Compound	Case	Functional	Remark	Ground-state charge q at the p-type limit (E_F = VBM) of β-Ga₂O₃ [e]	Stable charge state at E_F = CBM of β-Ga₂O₃ [e]
H interstitial near the a-Al₂O₃/β-Ga₂O₃(2̄01) interface	5.0 Å into the β-Ga2O3 from interface 2, bonded to 1 O at charge +1, bonded to 2 Ga at charge -1	HISS	one site in one model; shallow levels aren't counted	1	-1
an O vacancy near the interface of amorphous SiO2 on β-Ga2O3(010)	4.3 Å into the amorphous SiO2 from interface 1, at a site bonded to 2 Si	DFT-HSE06	one site in one model; shallow levels aren't counted; a nearby site is lower; a lower state of another sort isn't counted	2	0.00